Calculated properties

r2SCANh gives orthorhombic PbBi<sub>16</sub>Mg<sub>7</sub>O<sub>48</sub> (Fmmm) a magnetization M of 0.00 μB/atom. r2SCAN+rVV10 predicts that orthorhombic Zr<sub>3</sub>GaN (Cmcm) has a modulus of rigidity of 99 GPa and a Young modulus of 246 GPa. HSE06, as a correction to r2SCAN+rVV10 predicts that a (011)-oriented triclinic MgMnF<sub>5</sub> surface (P-1) has an ionization energy (HSE06) of 9.06 eV and an electron affinity χ of the lowest-energy surface calculated with HSE06 of 5.35 eV. r2SCAN+rVV10 gives the (021) surface of N6S5 (C2/c) a γ<sub>surf</sub> of 0.18 J/m². r²SCAN predicts that a neutral vacancy on the Sc sublattice (VSc) in trigonal Sc<sub>3</sub>AgGa<sub>2</sub> (P-3m1) (at the Sc-rich extreme) has a formation energy E<sub>f</sub> of 1.76 eV. r²SCAN predicts that Nb5In2 (C2/m) has a formation energy per atom of -0.03 eV atom⁻¹. r2SCAN+U gives rhombohedral SrNi<sub>4</sub>O<sub>8</sub> (R-3m) a formation energy per atom of -1.26 eV atom⁻¹. r2SCAN+rVV10 predicts that Mg2O(SO4) (C2/m) has a formation energy per atom of -2.32 eV atom⁻¹. HSE gives monoclinic CsInP<sub>2</sub>S<sub>7</sub> (C2) a computed band gap E<sub>g</sub> of 3.24 eV. r²SCAN gives Zr3O (R-3c) a magnetization M of 0.00 μB/atom. r²SCAN predicts that orthorhombic Y<sub>4</sub>PtTe (Pnma) has a bulk modulus B of 64 GPa. r2SCAN+rVV10 gives corundum-type Mg<sub>4</sub>Nb<sub>2</sub>O<sub>9</sub> a density of 4.43 g/cc, an energy above the lowest-energy combination of other phases of -14 meV atom⁻¹ and a crystal binding energy relative to isolated atoms of 6.14 eV atom⁻¹. r2SCAN+rVV10 predicts that a neutral vacancy on the Bi sublattice (VBi) in orthorhombic BiSb<sub>2</sub>Se<sub>4</sub> (Cmcm) has a change in net spin moment caused by a single vacancy of 0.00 μ_B. the study of a defect in HSE06 (with r2SCAN's lattice and size correction) predicts that vanadium at the Zr position in triclinic ordered Hf<sub>0.75</sub>Zr<sub>0.25</sub>O<sub>2</sub> (P-1) has an E<sub>C</sub> − E<sub>D</sub> (HSE06) of 4.03 eV, an acceptor transition level of the defect above the valence band maximum (HSE06) of 2.33 eV and a distance of the deepest charge transition level from the closer band edge, calculated with HSE06 of 2.33 eV. r²SCAN gives a dilute Cu solute in hexagonal Ta<sub>2</sub>SiC (P6<sub>3</sub>/mmc) an enthalpy of dissolution per Cu atom of 0.75 eV, an enthalpy of solution of Cu at saturation of 0.94 eV, a ΔV<sub>rel</sub>(Cu) of -0.1 Å^3 and a heat of solution at saturation minus that from the element of 0.19 eV. RPBE gives a (001)-oriented orthorhombic Ce<sub>2</sub>CoCuGe<sub>4</sub> surface (Amm2) (remark: on the first side of (001), C next to Ge, O to Ce and Ge) a dissociative chemisorption energy of CO<sub>2</sub> with fragments on neighbouring sites at the RPBE level of -0.47 eV. r2SCAN+rVV10 gives monoclinic Ca<sub>2</sub>Sn<sub>3</sub>O<sub>8</sub> (C2/m) an atomic volume of 13.7 Å3/atom. RPBE gives a (100)-oriented monoclinic NbW<sub>4</sub> surface (C2/m) a DFT (RPBE) adsorption energy for O* of -1.91 eV, a DFT (RPBE) adsorption energy for C* of 1.02 eV and a difference in energy of adsorption (C minus O) at the GGA-RPBE level of 2.93 eV. r²SCAN predicts that Fe2Al3Si (Fd-3m) has a specific surface energy of the easiest face in its most favourable termination of 1.39 J/m². r²SCAN gives orthorhombic Ca<sub>3</sub>Ni<sub>2</sub>Sn<sub>7</sub> (Cmmm) a density of 6.12 g/cc, an energy above the lowest-energy combination of other phases of 30 meV atom⁻¹, a crystal binding energy relative to isolated atoms of 3.61 eV atom⁻¹ and a total DOS at the Fermi energy of 0.48 per eV per atom. r²SCAN predicts that In4As3P (Pmm2) has a r2SCAN electronic dielectric constant of 12.07. r²SCAN predicts that a (130)-oriented orthorhombic Ta<sub>3</sub>GaC surface (Cmcm) has a r²SCAN adsorption energy E<sub>ads</sub> of molecularly adsorbed H<sub>2</sub>O of -0.86 eV. r2SCAN+U gives SrV6O11 (Ama2) a surface V_O formation energy of 3.30 eV. r2SCAN+rVV10 predicts that rhombohedral Bi<sub>3</sub>SbTe<sub>6</sub> (R3m) has a modulus of rigidity of 19 GPa and a Young modulus of 47 GPa. r2SCAN+rVV10 gives a (10-11)-oriented rhombohedral Sb<sub>2</sub>SiS<sub>4</sub> surface (R-3m) (remark: perhaps lowered by a distortion) a γ<sub>surf</sub> of 0.18 J/m². r²SCAN gives the (001) surface of CaBe2N2 (I4/mcm) (another cut) (remark: may be polar) a γ<sub>surf</sub> of 2.12 J/m². r²SCAN gives a (0001)-oriented trigonal BaThPd<sub>2</sub>P<sub>2</sub> surface (P-3m1) a r²SCAN adsorption energy E<sub>ads</sub> of molecularly adsorbed H<sub>2</sub>S of -0.80 eV. r²SCAN gives Pr3Ru2Ge2 (Pbcm) an atomic volume of 22.6 Å3/atom. r²SCAN predicts that tetragonal Mg<sub>4</sub>Ag<sub>5</sub>In (P4/mmm) has a bulk modulus B of 71 GPa. r²SCAN gives a dilute Mg solute in tetragonal FeCo<sub>8</sub> (I4/mmm) an enthalpy of dissolution per Mg atom of 0.37 eV, an enthalpy of solution of Mg at saturation of 0.37 eV and a ΔV<sub>rel</sub>(Mg) of 4.1 Å^3. HSE gives orthorhombic KBaPS<sub>4</sub> (Pnma) a computed minimum direct band gap of 3.45 eV and a computed electronic band gap E<sub>g</sub> with SOC included of 3.45 eV. r²SCAN gives hexagonal Lu<sub>2</sub>In (P6<sub>3</sub>/mmc) a formation energy per atom of -0.41 eV atom⁻¹.